Calculated properties

HSEsol predicts that vacancy-ordered double perovskite Rb2TeCl6 has a total magnetic moment per atom of 0.00 μB per atom.
r2SCAN meta-GGA gives Y3Sc2Al3O12 garnet a total magnetic moment per atom of 0.00 μB per atom.
HSE06 hybrid DFT predicts that Li2SiP2 (Cc, #9) has a total magnetic moment per atom of 0.00 μB per atom.
r2SCAN meta-GGA predicts that CaIrIn4 (Pmma, #51) has a total magnetic moment per atom of 0.00 μB per atom.
r2SCAN+rVV10 gives MgGe2N2 (P-3m1, #164) a total magnetic moment per atom of 0.00 μB per atom.
r2SCAN meta-GGA predicts that BaPd(CN)4 (P4/mmm, #123) has a total magnetic moment per atom of 0.00 μB per atom.
PBE0 predicts that BeCO3 (Pma2, #28) has a total magnetic moment per atom of 0.00 μB per atom.
r2SCAN meta-GGA gives Pd6Al2Si (P-62m, #189) a total magnetic moment per atom of 0.00 μB per atom.